LaY₂Pd (space group Pnma)
functional: r²SCAN
magnetic moment: 0.2 μB per atom

Ca2TiWO6 (space group P21/c)
functional: r2SCAN+U
shear modulus: 87 GPa
Young's modulus: 226 GPa

double perovskite Ca₂InTaO₆
functional: PBEsol, of the electrons alone, at long wavelengths
refractive index: 2.138
birefringence: 0.029

LuZrN2 (space group R-3m)
functional: r²SCAN
bulk modulus: 227 GPa

CdAl4As4Se (space group R3m)
functional: HSE06+D3
calculated least direct gap: 2.59 eV
calculated band gap with spin-orbit coupling: 2.07 eV
density: 4.32 g/cm³
energy above competing phases: 10 meV/atom

(211)-oriented V₅Ge₂B surface (space group I4/mcm)
functional: r²SCAN
surface energy: 2.4 J/m²

hexagonal Laves phase HfAl₂
functional: r²SCAN
bulk modulus: 128 GPa

xenotime-type ScAsO₄
functional: r2SCAN0
formation energy: -2.5 eV per atom

Y₃GeN₂ (space group P6₃/mmc)
functional: Meep, on r2SCAN
wire-grid extinction ratio at 248 nm: 23.6 dB
wire-grid transmittance at 248 nm: 47 %

Zn₂GaO₂N (space group Cmc2₁)
functional: HSE
calculated band gap: 2.6 eV

Ti2TaGe2 (space group P4/mbm), (221) surface
functional: r²SCAN
surface energy: 2.0 J/m²

Zn₃Cr₃O₈ (space group C2/m)
functional: HSEsol
volume: 10 Å³ per atom

CuAlTe2 (space group I-42d)
functional: PBEsol, Reuss's bound at 300 K
Reuss bulk modulus at 300 K by PBEsol: 56.0 GPa

Bi₂Sb₂Se₃ (space group R3̄m)
functional: optB86b-vdW
magnetic moment: 0.0 μB per atom

(001)-oriented Cu₃GaTe₄ surface (space group I4̄2m)
functional: r2SCAN+rVV10
surface energy: 0.5 J/m²

SrLaGaO₄ (space group P2₁2₁2₁)
functional: r²SCAN
shear modulus: 41 GPa
Young's modulus: 109 GPa

Li7In2 (space group P-3m1), (0001) surface
functional: r²SCAN
work function: 2.9 eV

Li2BaMg2Si2 (space group R-3m)
functional: r2SCAN+rVV10
magnetic moment: 0.0 μB per atom

Y5ZnS4 (space group I4/m)
functional: r²SCAN
magnetic moment: 0.0 μB per atom

CaMgPd (space group Pnma)
functional: r²SCAN
width of the hyperbolic range of photon energy: 0.00 eV
chroma C*: 11
lightness L*: 87
redness a*: -1
yellowness b*: 11
least plasma energy over polarisations: 4.21 eV

Ba2CdAs2 (space group Cmc21), (021) surface
functional: r²SCAN
surface energy: 0.6 J/m²

K₂MnSe₂ (space group Ibam)
functional: r²SCAN
formation energy: -1.3 eV per atom

Ni₅Os₂ (space group C2/c)
functional: r²SCAN
bulk modulus: 282 GPa

Hf2ZrN4 (space group Pnma)
functional: G0W0 from r2SCAN
electrons' onset of fast impact ionisation by G0W0: 6.66 eV
holes' onset of fast impact ionisation by G0W0: 4.9 eV
lifetime of electrons 15 eV above the conduction bottom by G0W0: 0.67 fs
calculated band gap by G0W0, as the ionisation rates use it: 2.03 eV

GeAs4Te7 (space group P-3m1)
functional: r2SCAN+D4
lowest optical vibration at Γ: -60 cm⁻¹
highest vibration at Γ, with the longitudinal shift: 203 cm⁻¹

SnIrTe (space group P21/c)
functional: r2SCAN+rVV10
density: 10.79 g/cm³
energy above competing phases: -8 meV/atom
cohesive energy: 4.93 eV/atom

DyICl₂ (space group C2/m)
functional: r2SCAN+rVV10
shear modulus: 6 GPa
Young's modulus: 16 GPa

ordered ZnTe₀.₂Se₀.₈ (space group I4̄)
functional: HSE
calculated band gap: 2.4 eV

Na3LaO3 (space group Pm-3m), gap: own, wavelength: 589, thickness: 500
functional: r2SCAN with independent particles and r2SCANh's gap, at long wavelengths
long-wave refractive index by independent particles: 1.79
long-wave birefringence by independent particles: 0.000

(103)-oriented BaMg₅Al₂ surface (space group Immm)
functional: r²SCAN
work function: 3.7 eV

(015)-oriented BiCuTe₂ surface (space group Pnma)
functional: r2SCAN+rVV10
surface energy: 0.4 J/m²

YHS (space group P-6m2)
functional: r²SCAN
formation energy: -1.8 eV per atom